orthorhombic MoTa3AsP3 (Amm2)
functional: DFT (PBEsol)
DOS within ~0.2 eV of E_F: 0.376 states/eV per atom
modulus of rigidity (Hill average): 129.9 GPa
VRH-averaged elastic modulus E: 323.4 GPa
VRH Poisson's ratio: 0.245
longitudinal wave speed c_L in a polycrystal: 5.971 km/s
S-wave velocity of the polycrystalline material: 3.471 km/s

triclinic AuPSe4 (P-1)
functional: HSE06+D3(BJ)
calculated band-gap energy: 1.51 eV

rhombohedral CoScH6 (R-3m)
functional: WC
electron band mass: 0.88 mₑ

CsRb4AgO2Te (P4/mmm)
functional: r²SCAN+D4
remark: doubtful
electron band mass: 0.65 mₑ